Computed values

PbSn (F222) by PBE+D3(BJ) → near-Fermi-level density of states (DOS, window half-width ≈ 0.2 eV) 0.539 states/eV per atom
intermetallic MnFePd3Ni3 (P4mm, tetragonal), -1.5% biaxial strain in the (001) plane, other dimensions held by r2SCAN+rVV10 → near-Fermi-level density of states (DOS, window half-width ≈ 0.2 eV) 0.496 states/eV per atom, spin polarisation near the Fermi level -42.64 %, maximum local spin moment 3.906 μB
CdB4Sn (Pmmm) by LDA → near-Fermi-level density of states (DOS, window half-width ≈ 0.2 eV) 0.284 states/eV per atom
cesium sulfide CsS2 (I4/mmm, tetragonal) by LDA → near-Fermi-level density of states (DOS, window half-width ≈ 0.2 eV) 1.189 states/eV per atom, average electron speed at the Fermi level 2.443 10⁵ m/s